PBEsol+DMFT gives intermetallic PdPt5 (C2/m, #12) a maximum dynamically screened moment of a d shell in the paramagnetic state of 0.086 μ_B, an instantaneous d-shell moment (maximum over sites) of 0.752 μ_B and a quasiparticle mass enhancement 1/Z of 1.022. PBEsol+DMFT gives lutetium nickel silicide (LuNiSi) (I4_1md, #109) a maximum dynamically screened moment of a d shell in the paramagnetic state of 0.028 μ_B, an instantaneous d-shell moment (maximum over sites) of 0.994 μ_B and a quasiparticle mass enhancement 1/Z of 1.092. PBEsol+DMFT predicts that vanadium cobalt boride (VCo3B2) (P6/mmm, #191) has a maximum dynamically screened moment of a d shell in the paramagnetic state of 0.721 μ_B, an instantaneous d-shell moment (maximum over sites) of 2.031 μ_B and a quasiparticle mass enhancement 1/Z of 1.533. PBEsol+DMFT gives intermetallic MnGa4 (Im-3m, #229) (remark: not the ground state) a maximum dynamically screened moment of a d shell in the paramagnetic state of 0.684 μ_B, an instantaneous d-shell moment (maximum over sites) of 2.005 μ_B and a quasiparticle mass enhancement 1/Z of 1.723. PBEsol+DMFT gives L12 Pt3Fe (-1.6% biaxial strain parallel to (001)) (remark: not the ground state) a maximum dynamically screened moment of a d shell in the paramagnetic state of 2.832 μ_B and an instantaneous d-shell moment (maximum over sites) of 2.986 μ_B. PBEsol+DMFT gives LaMnO3 (lanthanum manganite) (C2/m, #12) (remark: not the ground state) a maximum dynamically screened moment of a d shell in the paramagnetic state of 3.867 μ_B and an instantaneous d-shell moment (maximum over sites) of 3.964 μ_B. PBEsol+DMFT gives FeSbTe (P2_1/c, #14) (uniaxial strain ∥ [100]: +1.5%) a maximum dynamically screened moment of a d shell in the paramagnetic state of 0.098 μ_B and an instantaneous d-shell moment (maximum over sites) of 1.663 μ_B. PBEsol+DMFT gives TiNbZn4 (F-43m) (-4.5% biaxial strain in the (001) plane) a maximum dynamically screened moment of a d shell in the paramagnetic state of 0.373 μ_B, an instantaneous d-shell moment (maximum over sites) of 1.821 μ_B and a quasiparticle mass enhancement 1/Z of 1.245. PBEsol+DMFT predicts that intermetallic Nb2W3Pt (Cmmm, #65) has a maximum dynamically screened moment of a d shell in the paramagnetic state of 0.069 μ_B, an instantaneous d-shell moment (maximum over sites) of 1.690 μ_B and a quasiparticle mass enhancement 1/Z of 1.016. PBEsol+DMFT gives intermetallic PtPd3Ni4 (I4/mmm, #139) (-1.5% biaxial strain parallel to (001)) a maximum dynamically screened moment of a d shell in the paramagnetic state of 0.468 μ_B, an instantaneous d-shell moment (maximum over sites) of 1.054 μ_B and a quasiparticle mass enhancement 1/Z of 2.125. PBEsol+DMFT gives V5Se4 (I4/m) a maximum dynamically screened moment of a d shell in the paramagnetic state of 0.395 μ_B, an instantaneous d-shell moment (maximum over sites) of 1.941 μ_B and a quasiparticle mass enhancement 1/Z of 1.419. PBEsol+DMFT predicts that Ni3SbI3 (Pm, #6) has a maximum dynamically screened moment of a d shell in the paramagnetic state of 0.826 μ_B, an instantaneous d-shell moment (maximum over sites) of 1.074 μ_B and a quasiparticle mass enhancement 1/Z of 4.139. PBEsol+DMFT predicts that ScBi3V2O9 (C2/m) has a maximum dynamically screened moment of a d shell in the paramagnetic state of 1.363 μ_B, an instantaneous d-shell moment (maximum over sites) of 1.954 μ_B and a quasiparticle mass enhancement 1/Z of 2.871. PBEsol+DMFT predicts that PdS2 (Pnnm) (+2.4% biaxial strain in the (100) plane) has a maximum dynamically screened moment of a d shell in the paramagnetic state of 0.119 μ_B, an instantaneous d-shell moment (maximum over sites) of 0.911 μ_B and a quasiparticle mass enhancement 1/Z of 1.157. PBEsol+DMFT predicts that Cr2SSe2 (R-3m, #166) has a maximum dynamically screened moment of a d shell in the paramagnetic state of 3.183 μ_B and an instantaneous d-shell moment (maximum over sites) of 3.400 μ_B. PBEsol+DMFT predicts that L10 titanium aluminide has a maximum dynamically screened moment of a d shell in the paramagnetic state of 0.294 μ_B, an instantaneous d-shell moment (maximum over sites) of 1.662 μ_B and a quasiparticle mass enhancement 1/Z of 1.304.